{"formula": "La2TiNbO3N3", "sg": "R3", "xc": "r²SCANh", "heat of formation [eV/atom]": -2.58}
{"formula": "Li5RuO4", "sg": "C2/m", "xc": "r²SCAN", "heat of formation [eV/atom]": -1.81}
{"formula": "Al2Te2S", "sg": "Cc", "xc": "r²SCAN+rVV10", "heat of formation [eV/atom]": -0.72}
{"formula": "GeIr2O5", "sg": "Cmcm", "xc": "r²SCAN", "heat of formation [eV/atom]": -0.99}
{"formula": "Mn2Rh2S5", "sg": "R3m", "xc": "r²SCAN+rVV10", "heat of formation [eV/atom]": -0.82}
{"formula": "NbCrMnAl5", "sg": "I4mm", "xc": "r²SCAN", "heat of formation [eV/atom]": -0.31}
{"formula": "InZr3N5", "sg": "Cmc2_1", "xc": "r²SCAN", "heat of formation [eV/atom]": -1.33}
{"formula": "Sr2TeO5", "sg": "Pna2_1", "xc": "r²SCAN", "heat of formation [eV/atom]": -2.33}